Formula, Symmetry, Functional, Atomic volume [Å3/atom]
Al₆Te₂Se₃S, "P3m1, no. 156", HSE06+D3, 26.7
ZrMn2Pd9, P4/mmm, PET-OMat-S (machine-learned potential), 15.5
La₂S₂Se, "R3̄m, no. 166", PET-OMat-S+D3(BJ) (machine-learned potential), 29.5
Ga₆Cs, "Pm3̄m, no. 221", DFT-PBEsol, 30.8